Calculated properties

Task: estimate the r²SCAN result for BaMg2PtGe (barium magnesium platinum germanide) (I4mm, no. 107).
Answer: D(E_F) 0.46 per eV per atom

Q: What does r²SCAN give for Pr3Al4Si6 (praseodymium aluminum silicide) (P-3m1, no. 164)?
A: The D(E_F) is 0.29 per eV per atom.

Q: What does r2SCAN+rVV10 give for AuSe2Br (Cm, no. 8)?
A: The D(E_F) is 0.045 per eV per atom.

Task: estimate the r2SCAN+rVV10 result for the Ca-Sn-Bi compound Ca2SnBi2 (P63/mmc, no. 194).
Answer: D(E_F) 0.19 per eV per atom

Q: What does r²SCAN give for Sr3Pd4Al4 (Immm)?
A: The D(E_F) is 0.37 per eV per atom.

Task: estimate the r²SCAN result for Y6AuP2Se3 (C2/m).
Answer: D(E_F) 0.49 per eV per atom

Q: What does r²SCAN give for Co5B2P (I4/mcm, no. 140)?
A: The D(E_F) is 0.47 per eV per atom.

Task: estimate the r²SCAN result for the La-Pt-Zn compound LaPtZn3 (Cmcm, no. 63).
Answer: D(E_F) 0.33 per eV per atom

Q: What does r²SCAN give for CoPtGe2 (Pmc21)?
A: The D(E_F) is 0.17 per eV per atom.

Q: What does r²SCAN give for the Zr-Zn-Sn compound Zr2Zn3Sn (Fmmm, no. 69)?
A: The D(E_F) is 0.35 per eV per atom.

Task: estimate the r2SCAN+rVV10 result for the La-Fe-Bi compound La4FeBi2 (I4/mmm, no. 139).
Answer: D(E_F) 0.68 per eV per atom

Q: What does r²SCAN give for Nb5Si3B (P63/mcm, no. 193)?
A: The D(E_F) is 0.46 per eV per atom.

Task: estimate the r²SCAN result for Er2Pd2In (P4/mbm).
Answer: D(E_F) 0.46 per eV per atom

Q: What does r²SCAN give for the Ti-Ta-Nb compound Ti4Ta3Nb4 (C2/m, no. 12)?
A: The D(E_F) is 1.38 per eV per atom.

Task: estimate the r²SCAN result for Sc4GeC2Sb (P-6m2, no. 187).
Answer: D(E_F) 0.30 per eV per atom

Task: estimate the r²SCAN result for the Mn-Ru-Ir compound Mn2RuIr6 (P-1, no. 2).
Answer: D(E_F) 0.93 per eV per atom

Q: What does r²SCAN give for AgBiSn2S4 (silver bismuth tin sulfide) (P2/m, no. 10)?
A: The D(E_F) is 0.064 per eV per atom.

Task: estimate the r²SCAN result for the Ca-V-Ru compound CaV2Ru3 (P4/mmm, no. 123).
Answer: D(E_F) 0.64 per eV per atom

Task: estimate the r²SCAN result for the Ag-Zn-Ga compound AgZn2Ga (R3m, no. 160).
Answer: D(E_F) 0.28 per eV per atom

Q: What does r²SCAN give for Y2Mo4Ga3C3 (yttrium molybdenum gallium carbide) (C2/c, no. 15)?
A: The D(E_F) is 0.42 per eV per atom.

Task: estimate the r2SCAN+rVV10 result for Sr3Pa2PuP6 (strontium protactinium plutonium phosphide) (C2/m, no. 12).
Answer: D(E_F) 0.56 per eV per atom

Q: What does r²SCAN give for Sc6CSe5 (C2/m, no. 12)?
A: The D(E_F) is 0.56 per eV per atom.

Task: estimate the r²SCAN result for ordered Ba0.25Sr0.75Au (Im-3m, no. 229).
Answer: D(E_F) 0.69 per eV per atom

Task: estimate the r²SCAN result for Ca3Pd7Si4 (calcium palladium silicide) (C2/m, no. 12).
Answer: D(E_F) 0.43 per eV per atom